Computed values

With r2SCAN, we obtain for an O atom (bonded to 1 In, 1 Ga and 2 Zn; to 1 Ga and 2 Zn without the defect; 3.70 Å from the defect) at an O vacancy (charge +2; the missing O was bonded to 2 In and 2 Zn; nearest metals In at 2.0 Å, Zn at 2.5 Å, In at 2.6 Å, Zn at 3.1 Å and Zn at 3.3 Å) in amorphous InGaZnO4 of low density (5.53 g/cm³) (remark: not checked against measurements; a learned potential made the glass; includes a lasting rearrangement of the glass; without the cell's charged background, about 0.2 eV higher per unit of positive charge; with the core hole its sign may differ) an initial-state O 1s binding energy relative to the average for oxygen in the defect-free film of 0.79 eV and an O 1s binding energy shift without final-state effects, relative to the same atom in the absence of the defect of -0.06 eV.